Within HSE, a mercury substitutional on cadmium in CdCu₂O₄ (#88) (1 in every 4 substituted) is found to have a substitution energy of 2.1 eV.

A titanium substitutional on zirconium in Zr₂Mg₃ (#166) (1 in every 14 substituted) was studied in GGA-PBEsol, where its substitution energy equals 0.1 eV.

A bismuth substitutional on sulfur in stannite HgCu₂GeS₄ (1 in every 16 substituted) was studied in HSE (remark: doubtful: it includes the strain energy of another functional's geometry), where its substitution energy equals 2.2 eV.

Within SCAN+rVV10, a sulfur substitutional on selenium in CrSeI (#11) (1 in every 8 substituted) is found to have a substitution energy of -0.4 eV.